The (100) surface of PdNiGe [P4/nmm] (5.5 Å film) was studied in PET-OMAD-S (machine-learned potential), where its surface energy σ equals 1.7 J/m2. A neutral Te-on-In antisite in AgInTe2 [R-3m] (28-atom cell) was studied in r2SCAN meta-GGA, where its DOS within ~0.4 eV of EF equals 0.387 states/eV per atom. The (010) surface of AlTaO4 [Pbcn] (5.6 Å film) was studied in GGA-PBE (remark: doubtful: it includes the strain energy of another functional's geometry), where its surface energy σ equals 0.8 J/m2. A two-dimensional (2D) nanosheet of ZrSeTe [P3m1, no. 156] (layer count 2) was studied in PBE+D3(BJ) (remark: doubtful), where its work function φ equals 4.9 eV. In3GaAl2P2As4 [Pm] was studied in PET-MAD-S 1.6 (machine-learned potential), where its incompressibility equals 64 GPa. Within MACE-MPA-0 (machine-learned potential), a neutral O vacancy (next to 2 Ge and 2 Mg) in MgGeO3 [R32] (40-atom cell, from the pure elements) is found to have a formation energy E_f of 4.7 eV. Within DFT-LDA, the (100) surface of zirconia [P42/nmc, no. 137] (film thickness 5.4 Å) (remark: doubtful: it includes the strain energy of another functional's geometry) is found to have a surface energy σ of 2.0 J/m2. In experiments on ZrO2 (tetragonal, P42/nmc), the mean surface energy is 0.9 J/m² (powder, nanostructure, surface enthalpy, nanocrystalline, area from XRD crystallite size, oxide melt solution calorimetry). The (0001) surface of alpha-quartz SiO2 [P3221] (5.5 Å film) was studied in HSE06 hybrid DFT, where its conduction band minimum below the vacuum level equals 4.2 eV. Measurements on SiO2 (amorphous) find an electron affinity of 0.9 eV (300 K, approximate). Within PET-OMat-S (machine-learned potential), the (10-10) surface of delta′-niobium nitride (film thickness 10.3 Å) is found to have a surface energy σ of 1.8 J/m2. SnSi3O8 [C2] was studied in GGA-PBEsol, where its a-axis length equals 7.219 Å, its unit-cell edge length b equals 7.181 Å and its c lattice constant equals 7.238 Å. A neutral native Sn interstitial in ordered Ge0.75Sn0.25 [P-4m2, no. 115] (calculated in a cell of 32 atoms) was studied in r2SCAN meta-GGA (remark: doubtful: a label or description may not fit the structure that was computed), where its DOS within ~0.4 eV of EF equals 0.078 states/eV per atom. Within PBE+D3(BJ), the (110) surface of thortveitite-type magnesium pyroarsenate (film thickness 5.2 Å) is found to have an IP of 7.7 eV. W3MoTe8 [Pm] was studied in HSE06 hybrid DFT, where its calculated E_gap equals 0.0 eV. Within DFT-LDA, SnTiSe4 [P2/m, no. 10] is found to have a N(EF) of 0.302 states/eV per atom. Within GGA-PBEsol, the (010) surface of NiPdGe2 [P21/m, no. 11] (film thickness 5.3 Å) is found to have a mean nearest-neighbor separation of 2.342 Å, a z_max − z_min of the slab's atomic positions of 3.433 Å and a shortest interatomic distance d_min of 2.278 Å. Within GGA-PBE, the (11-20) surface of RuAg [P-6m2, no. 187] (film thickness 4.0 Å) is found to have a work function φ of 4.4 eV. A neutral P-on-As antisite (next to 1 Al and 3 Ga) in Ga3AlPAs3 [R3m] (32-atom cell) was studied in HSE06@PBE, where its calculated maximum gap around the Fermi energy equals 1.807 eV and its calculated E_gap (HOMO-LUMO) equals 1.807 eV. ZrTiO4 [P2/c] was studied in GGA-PBE, where its ω_max(Γ) of the simulation cell equals 779.8 cm⁻¹. A neutral missing Hg atom in ordered HgS0.5Se0.5 [P-4m2, no. 115] (32-atom supercell, elemental reference states) was studied in DFT-LDA, where its formation energy E_f equals 1.9 eV. The (001) surface of B1 hafnium nitride (film thickness 13.5 Å) was studied in RPBE, where its work function φ equals 2.1 eV. Experimentally, HfN (Fm-3m) has a work function of 3.7 eV. Within GGA-PBEsol, the (110) surface of PdNi3 [Pmmm] (8.3 Å film) is found to have a mean nearest-neighbor separation of 2.442 Å, a z_max − z_min of the slab's atomic positions of 6.418 Å and a shortest interatomic distance d_min of 2.388 Å. Within GGA-PBEsol, a neutral missing Al atom in potassium tetrafluoroaluminate [P4/mbm, no. 127] (24-atom supercell, elemental reference states) is found to have a formation energy E_f of 16.4 eV. Within PBE0@PBE, the (100) surface of Al4N3F3 [C2, no. 5] (film thickness 16.2 Å) is found to have a calculated lowest direct bandgap of 3.778 eV. Within HSE06+D3(BJ), the (110) surface of zinc-blende AlAs [F-43m] (8.1 Å film) is found to have a conduction band minimum below the vacuum level of 4.0 eV. In experiments on AlAs (F-43m), the electron affinity is 3.5 eV (300 K). Within GGA-PBE, the (11-20) surface of FeMnSe2 [P-3m1, no. 164] (film thickness 5.7 Å) is found to have a work function φ of 4.7 eV. Within r²SCAN+rVV10, Se replacing N (site 3 of 4) in AlSc5N6 [P2/m, no. 10] (sublattice concentration 1/12) (remark: doubtful: it includes the strain energy of another functional's geometry) is found to have a substitution energy E_sub of 3.8 eV. A two-dimensional (2D) nanosheet of Ta2Se5 [Pmmn, no. 59] (1 ML) was studied in PBE+D3(BJ), where its formation enthalpy equals -0.2 eV atom⁻¹. The (10-10) surface of wurtzite GaAs [P63mc] (6.9 Å film) was studied in GGA-PBE (remark: doubtful: it includes the strain energy of another functional's geometry), where its surface energy σ equals 0.5 J/m2. In experiments on GaAs (zinc-blende, F-43m), the surface energy is 0.86 J/m² ((110) face). Within GGA-PBEsol, the (0001) surface of hcp cobalt [P63/mmc, no. 194] (film thickness 10.1 Å) is found to have a net magnetic moment μ of 1.7 μ_B/atom. The (001) surface of nickel monoaluminide [P213, no. 198] (film thickness 4.6 Å) was studied in PET-OMat-S (machine-learned potential), where its surface energy σ equals 1.8 J/m2. Al4AsP3 [P-43m] was studied in GFN1-xTB (tight binding), where its G_VRH equals 35.77 GPa, its aggregate Young's modulus Y (VRH) equals 91.63 GPa, its ω_max(Γ) of the simulation cell equals 379.9 cm⁻¹, its ΔH_mix relative to AlP (F-43m) and AlAs (F-43m) equals -21.68 meV atom⁻¹, its isotropic Poisson ratio (VRH) equals 0.281 and its empirical-model Hv equals 5.401 GPa. Within r2SCAN meta-GGA, a neutral missing Cu atom in SnCu3 [P63/mmc, no. 194] (calculated in a cell of 24 atoms) is found to have an avg. 1NN radial relaxation around the defect (+ outward, − inward) of -0.022 Å and a maximum host-atom displacement Δr_max of 0.100 Å.